DFT results

[LDA on r²SCAN+rVV10 geometries] unsupported 6-cation-layer (111) slab cleaved from ferroelectric o-HfO2 (Pca21), polar axis c, with 1 × (OH⁻ added on the positive face and H⁺ added on the negative face), doped with 1 Ti for Hf per 45 Å² cell, dopants in the outermost cation layer at the polarization's negative face (remark: the same calculation in r2SCAN+rVV10 missed its lab check): segregation energy from the film's middle (negative if favorable) = -0.236 eV per Ti
[PBEsol on r²SCAN+rVV10 geometries] a free-standing (111) film of 6 cation layers cut from polar orthorhombic (Pca21) ZrO2, polar axis c, with 1 × (OH⁻ added on the positive face and H⁺ added on the negative face), doped with 1 Ti for Zr per 46 Å² cell, dopants in the outermost cation layer at the polarization's positive face (remark: the same calculation in r2SCAN+rVV10 missed its lab check): segregation energy from the film's middle (negative if favorable) = -0.325 eV per Ti